{"formula": "clean (010) surface of β-Ga2O3", "case": "surface Ga atom (bonded to 4 O; 0.1 Å below the adsorbate-free surface's top heavy atom; one of 2 alike) beside reacted B2H6 (split into B2H5 (on O) and H (on Ga)), adsorption density 0.73 nm⁻²", "xc": "r2SCAN ΔSCF on r2SCAN+rVV10 geometries", "remark": "its lab check passed, but had no case like this; the surface is metastable, as it has a lower form; other products may be lower", "Ga 2p3/2 relative binding energy (substrate line set to zero) [eV]": 0.12, "initial-state term of ΔEB(Ga 2p3/2) relative to the substrate line [eV]": 0.07, "relaxation contribution to the Ga 2p3/2 chemical shift with respect to the substrate peak [eV]": 0.05}
{"formula": "clean GaN(10-10) surface", "case": "surface Ga atom (bonded to 3 N, and to F of the adsorbate; 0.1 Å below the adsorbate-free surface's top heavy atom) beside intact adsorbed MoF6, adsorption density 1.01 nm⁻²", "xc": "r2SCAN ΔSCF on r2SCAN+rVV10 geometries", "remark": "its lab check passed, but had no case like this", "Ga 2p3/2 relative binding energy (substrate line set to zero) [eV]": 0.46, "initial-state term of ΔEB(Ga 2p3/2) relative to the substrate line [eV]": 0.17, "relaxation contribution to the Ga 2p3/2 chemical shift with respect to the substrate peak [eV]": 0.29}